orthorhombic LiHCO2·H2O in Amm2, wavelength: 532; crystal optics for second-harmonic generation (r²SCAN's bands, shifted to HSE06's gap); birefringence at a wavelength of 532 nm: 0.183; shortest phase-matching SHG output wavelength: 194 nm
rhombohedral PN2H in R3, wavelength: 532; crystal optics for second-harmonic generation (r²SCAN+rVV10's bands, shifted to HSE06's gap); birefringence at a wavelength of 532 nm: 0.035; shortest phase-matching SHG output wavelength: 435 nm